DFT results

Within RPBE on r2SCAN geometries, the Cu_W defect in tungsten silicide (WSi2) (No. 139) (chemical-potential range limited by precipitation of the pure elements or by vacancies forming spontaneously, without other compounds as competing phases) (remark: not checked against measurements; may not be converged with the cell's size) is found to have a solution energy (W-rich, Cu from bulk Cu) of 2.72 eV and a solution energy (Si-rich, Cu from bulk Cu) of 1.81 eV.
One NO molecule in organosilica glass (SiCOH) with Si:CH3 = 3:1 (model composition Si30C10O55H30) (lowest-energy site in one cell, centered 2.2 Å from the nearest atom of the pristine glass, shortest contact O–H 2.57 Å) was studied in r2SCAN+rVV10 (remark: not checked against measurements; the glass is a bond-switching model; the search can miss sites where the gas takes an electron or reacts; a lower site may be missing), where its solution energy (from the free gas, negative if bound) equals -0.29 eV and its zero-point correction to the solution energy equals 0.03 eV.
One CH4 molecule in amorphous SiCN:H with a hydrogen content of 21 at.% (simulation cell Si46N32C26H28) (deepest energy well in a single cell, centered 1.74 Å from the closest atom of the undisturbed matrix, with a closest H–H contact of 2.13 Å) was studied in rev-vdW-DF2 on r2SCAN+rVV10 geometries (remark: not checked against measurements; the glass is a bond-switching model; bonds of the glass change; for the intact gas, which may also react with the glass; counted from a lower form of the glass), where its solution energy (from the free gas, negative if bound) equals -0.29 eV.
Co on N's site in HfN (Fm-3m) was studied in r2SCAN meta-GGA (remark: not checked against measurements), where its solution energy (against bulk Co and N2) equals 5.25 eV.
The Ni_N defect in titanium nitride (Ti2N) (No. 136) (chemical-potential range limited by precipitation of the pure elements or by vacancies forming spontaneously, without other compounds as competing phases) was studied in RPBE on r2SCAN geometries (remark: not checked against measurements), where its solution energy (Ti-rich, Ni from bulk Ni) equals 1.87 eV and its solution energy (N-rich, Ni from bulk Ni) equals 5.42 eV.
One Xe atom in a-Si4O5N2 (lowest-energy site in one cell, centered 2.58 Å from the nearest atom of the pristine glass, shortest contact Xe–O 2.91 Å) was studied in rev-vdW-DF2 on r2SCAN+rVV10 geometries (remark: not checked against measurements; a learned potential made the glass), where its solution energy (from the free gas, negative if bound) equals 0.71 eV.
Within r2SCAN on r2SCAN+rVV10 geometries, one HCl molecule in fluorosilicate glass (SiOF) with 7% F (modelled as Si36F8O68) (at one cell's lowest site, centred 3.09 Å from the nearest atom of the undisturbed glass, closest contact H to O 2.14 Å) (remark: not checked against measurements; the glass is a bond-switching model) is found to have a solution energy (from the free gas, negative if bound) of -0.17 eV.
Within PBEsol on rescaled r2SCAN geometries, H trapped at a vacancy of Si in NiSi (Pnma) (H next to 3 Ni, including the vacancy's formation, H taken from H2 gas, removed Si referred to the pure element) (remark: not checked against measurements) is found to have a solution energy (without zero-point energy) of 1.72 eV and a solution energy (with zero-point energy from r2SCAN) of 1.75 eV.
Hydrogen trapped by the silicon vacancy in palladium silicide (Pd2Si) (No. 189) (symmetry-distinct Si site of lowest energy, H–Pd coordination number 3, vacancy creation included, H2 gas and elemental Si as reservoirs) was studied in PBEsol on rescaled r2SCAN geometries (remark: not checked against measurements), where its solution energy (without zero-point energy) equals 2.71 eV and its solution energy (with zero-point energy from r2SCAN) equals 2.73 eV.
The Pd_Cu defect in CuAl2 intermetallic (No. 140) (chemical-potential range limited by precipitation of the pure elements or by vacancies forming spontaneously, without other compounds as competing phases) was studied in PBEsol on r2SCAN geometries (remark: not checked against measurements), where its solution energy (Cu-rich, Pd from bulk Pd) equals -1.15 eV and its solution energy (Al-rich, Pd from bulk Pd) equals -1.68 eV.
One NO molecule in hydrogenated amorphous carbon (a-C:H) with 36% H (modelled as C96H54) (at one cell's lowest site, centred 2.84 Å from the nearest atom of the undisturbed glass, closest contact N to H 2.58 Å) was studied in PBE0-D3(BJ) on r2SCAN+rVV10 geometries (remark: not checked against measurements; the glass is a bond-switching model; the search can miss sites where the gas takes an electron or reacts), where its solution energy (from the free gas, negative if bound) equals -0.31 eV.
One HCl molecule in porous organosilicate glass (SiCOH) with two methyl groups to three Si (modelled as Si27C18O45H54) (at one cell's lowest site, centred 2.74 Å from the nearest atom of the undisturbed glass, closest contact H to O 1.79 Å) was studied in PBE0-D3(BJ) on r2SCAN+rVV10 geometries (remark: not checked against measurements; the glass is a bond-switching model), where its solution energy (from the free gas, negative if bound) equals -0.43 eV.
One H2 molecule in low-density amorphous form of SiO2 (lowest-energy site in one cell, centered 3.11 Å from the nearest atom of the pristine glass, shortest contact H–O 2.77 Å) was studied in r2SCAN+rVV10 (remark: not checked against measurements; the glass is a bond-switching model), where its solution energy (from the free gas, negative if bound) equals -0.11 eV and its zero-point correction to the solution energy equals 0.05 eV.
Within PBE0-D3(BJ) on r2SCAN+rVV10 geometries, one Xe atom in organosilicate glass (SiCOH) with 25% of the bridging O atoms replaced by CH2 (Si32C16O48H32 supercell) (lowest-energy site in one cell, centered 3.41 Å from the nearest atom of the pristine glass, shortest contact Xe–H 3.42 Å) (remark: not checked against measurements; the glass is a bond-switching model) is found to have a solution energy (from the free gas, negative if bound) of -0.45 eV.
Within r2SCAN meta-GGA, an added Cu atom in a-Si:H (H content 10 at.%) (q = 0, ensemble mean over amorphous models, lowest-energy site in each) (remark: not checked against measurements; a learned potential made the glass; charge or spin leaves the guest in some cells; the glass settled further in some cells) is found to have a solution energy (against bulk Cu) of 0.14 eV and a solution energy (against a free Cu atom) of -3.75 eV.
The F_i defect in W (No. 229) (ground-state configuration, F adjacent to 4 W, F2 gas as the F reservoir) was studied in PBEsol on rescaled r2SCAN geometries (remark: not checked against measurements), where its solution energy (without zero-point energy) equals 2.92 eV and its solution energy (with zero-point energy from r2SCAN) equals 2.99 eV.
gallium interstitial in amorphous Si3N4 (q = 0, ensemble mean over amorphous models, lowest-energy site in each) was studied in PBEsol on r2SCAN geometries (remark: not checked against measurements; a learned potential made the glass; the guest binds to a flaw of the glass in some cells; charge or spin leaves the guest in some cells), where its solution energy (against bulk Ga) equals 1.49 eV and its solution energy (against a free Ga atom) equals -1.57 eV.
Within optB86b-vdW on r2SCAN geometries, the Cu_C defect in niobium carbide (NbC) (No. 225) (remark: not checked against measurements) is found to have a solution energy (against bulk Cu and diamond) of 2.46 eV.
Within r2SCAN on r2SCAN+rVV10 geometries, one Ar atom in a-GeS2 (lowest-energy site in one cell, centered 3.35 Å from the nearest atom of the pristine glass, shortest contact Ar–S 3.40 Å) (remark: not checked against measurements; a learned potential made the glass) is found to have a solution energy (from the free gas, negative if bound) of 0.00 eV.
Within r2SCAN+rVV10, one H2O molecule in a-AlN (lowest-energy site in one cell, centered 2.48 Å from the nearest atom of the pristine glass, shortest contact H–N 1.62 Å) (remark: not checked against measurements; a learned potential made the glass; bonds of the glass change; for the intact gas, which may also react with the glass) is found to have a solution energy (from the free gas, negative if bound) of -0.31 eV and a zero-point correction to the solution energy of 0.09 eV.
The O_i defect in Pt (No. 225) (ground-state configuration, O adjacent to 4 Pt, O2 gas as the O reservoir) was studied in PBEsol on rescaled r2SCAN geometries (remark: the same calculation in r2SCAN missed its lab check on heats of solution; run without spin, though r2SCAN would give the crystal moments), where its solution energy (without zero-point energy) equals 1.66 eV and its solution energy (with zero-point energy from r2SCAN) equals 1.71 eV.
Within RPBE on rescaled r2SCAN geometries, the C_i defect in titanium silicide (TiSi2) (No. 70) (lowest-energy site, C coordinated by 4 Si, C from CH4 with H2 released) (remark: not checked against measurements) is found to have a solution energy (without zero-point energy) of 3.41 eV and a solution energy (with zero-point energy from r2SCAN) of 2.85 eV.
Within r2SCAN meta-GGA, a-SiO2 of ordinary density, built by bond switching, containing one interstitial Al atom (q = +1, midgap Fermi level, mean over the most stable site in each supercell) (remark: not checked against measurements; the glass is a bond-switching model) is found to have a solution energy (against bulk Al) of 1.09 eV and a solution energy (against a free Al atom) of -2.49 eV.
Interstitial B in Cu (Fm-3m) (most stable site, B next to 6 Cu, B taken from α-rhombohedral B) was studied in PBEsol on rescaled r2SCAN geometries (remark: the same calculation in r2SCAN missed its lab check on heats of solution), where its solution energy (without zero-point energy) equals 1.71 eV.